Calculated properties

PBEsol on HSE06 geometries predicts that a complex of N-site As and a F interstitial defect in GaN (charge 0, spin 1/2, about Cs symmetry, nucleus: Ga with 3 N at 1.93 to 1.94 Å and 1 As at 2.30 Å, 2.3 Å from the atom with the most spin, mean of 2 alike) (remark: this charge is never the stable one) has a ⁶⁹Ga quadrupolar coupling constant CQ of 11.2 MHz and a net unpaired spin inside the atomic Voronoi polyhedron of 0.007 electrons.